{"formula": "rhombohedral Cu6Ge", "sg": "R-3m, no. 166", "case": "(11-20)-oriented surface, outermost layer Cu6Ge, subsurface Cu6Ge", "xc": "r2SCAN", "surface energy γ [J m⁻²]": 1.32}
{"formula": "tetragonal Au2Be", "sg": "I4/mmm, no. 139", "case": "(103)-oriented surface, outermost layer Au, subsurface Be", "xc": "r2SCAN", "surface energy γ [J m⁻²]": 1.04}
{"formula": "trigonal Nb10Si7", "sg": "P-31m, no. 162", "case": "(10-11)-oriented surface, outermost layer Nb, subsurface Si", "xc": "r2SCAN", "surface energy γ [J m⁻²]": 2.21}
{"formula": "orthorhombic Y2P4O13", "sg": "C222_1, no. 20", "case": "(010)-oriented surface, outermost layer 2 O, subsurface P2O2", "xc": "r2SCAN", "surface energy γ [J m⁻²]": 0.90}
{"formula": "Ni2In-type barium dihydride", "case": "(10-10)-oriented surface, outermost layer a half-occupied layer of H, subsurface BaH", "xc": "r2SCAN", "surface energy γ [J m⁻²]": 0.50}
{"formula": "orthorhombic KNOF2", "sg": "Pnma, no. 62", "case": "(210)-oriented surface, outermost layer F, subsurface N", "xc": "r2SCAN", "surface energy γ [J m⁻²]": 0.17}
{"formula": "monoclinic Gd3CI3", "sg": "P2_1/m, no. 11", "case": "(10-1)-oriented surface, outermost layer 2 I, subsurface Gd", "xc": "r2SCAN+rVV10", "surface energy γ [J m⁻²]": 0.34}
{"formula": "chalcopyrite ZnSiP2", "sg": "I-42d", "case": "(110) surface, ending in ZnSiP2 over ZnSiP2", "xc": "r2SCAN", "surface energy γ [J m⁻²]": 0.98}
{"formula": "Ca2FeN2", "sg": "C2/m", "case": "(001) surface, ending in Fe over N", "xc": "r2SCAN", "surface energy γ [J m⁻²]": 1.15}
{"formula": "monoclinic lithium aluminium chloride", "sg": "P2_1/c, no. 14", "case": "(001)-oriented surface, outermost layer 2 Cl, subsurface Li", "xc": "r2SCAN", "surface energy γ [J m⁻²]": 0.06}
{"formula": "rhombohedral SrHf(BO3)2", "sg": "R-3, no. 148", "case": "(0001)-oriented surface, outermost layer a half-occupied layer of Sr, subsurface BO3", "xc": "r2SCAN", "surface energy γ [J m⁻²]": 0.89}
{"formula": "tetragonal CsCd4As3", "sg": "P4/mmm, no. 123", "case": "(101)-oriented surface, outermost layer a half-occupied layer of Cs, subsurface Cd", "xc": "r2SCAN+rVV10", "surface energy γ [J m⁻²]": 0.54}
{"formula": "tetragonal Fe2AlGe", "sg": "P4/mmm, no. 123", "case": "(111)-oriented surface, outermost layer Fe2AlGe, subsurface Fe2AlGe", "xc": "r2SCAN", "surface energy γ [J m⁻²]": 1.01}
{"formula": "orthorhombic Ag2GeTe2Se", "sg": "Cmc2_1, no. 36", "case": "(100)-oriented surface, outermost layer Te, subsurface Ag", "xc": "r2SCAN+rVV10", "surface energy γ [J m⁻²]": 0.24}
{"formula": "trigonal RuIr2", "sg": "P-3m1, no. 164", "case": "(10-10)-oriented surface, outermost layer a half-occupied layer of Ru, subsurface Ir", "xc": "r2SCAN", "surface energy γ [J m⁻²]": 3.14}
{"formula": "RuSe2", "sg": "Pa-3", "case": "(110) surface, ending in Se over Ru2Se2", "xc": "r2SCAN", "surface energy γ [J m⁻²]": 1.36}
{"formula": "NaCl-type scandium monoarsenide", "case": "(111)-oriented surface, outermost layer a half-occupied layer of Sc, subsurface As", "xc": "r2SCAN", "surface energy γ [J m⁻²]": 1.86}
{"formula": "tetragonal Cu2InGaSe4", "sg": "I-42m, no. 121", "case": "(001)-oriented surface, outermost layer a half-occupied layer of Cu, subsurface 2 Se", "xc": "r2SCAN", "surface energy γ [J m⁻²]": 0.31}
{"formula": "Tutton salt Rb2Ni(SeO4)2·6H2O", "case": "(010)-oriented surface, outermost layer O, subsurface OH", "xc": "r2SCAN+U", "surface energy γ [J m⁻²]": 0.33}
{"formula": "Sr2PtIrO6", "sg": "C2/m", "case": "(100) surface, ending in Sr over O", "xc": "r2SCAN", "remark": "The ionisation energy lies outside the usual range, so it may be wrong", "surface energy γ [J m⁻²]": 1.41}
{"formula": "hexagonal HfTe", "sg": "P-6m2, no. 187", "case": "(0001)-oriented surface, outermost layer a half-occupied layer of Te, subsurface Hf", "xc": "r2SCAN", "surface energy γ [J m⁻²]": 1.25}
{"formula": "orthorhombic ZnAlON", "sg": "Pca2_1, no. 29", "case": "(120)-oriented surface, outermost layer ZnAlON, subsurface ZnAlON", "xc": "r2SCAN", "surface energy γ [J m⁻²]": 1.80}
{"formula": "trigonal AlGeTe3", "sg": "P-31m, no. 162", "case": "(10-13)-oriented surface, outermost layer Te, subsurface Te, a half-occupied layer of Ge, Te, Al, Te and Te", "xc": "r2SCAN+rVV10", "surface energy γ [J m⁻²]": 0.25}
{"formula": "trigonal InAlVF6", "sg": "P312, no. 149", "case": "(0001)-oriented surface, outermost layer a half-occupied layer of In, subsurface 3 F", "xc": "r2SCAN+U", "surface energy γ [J m⁻²]": 0.11}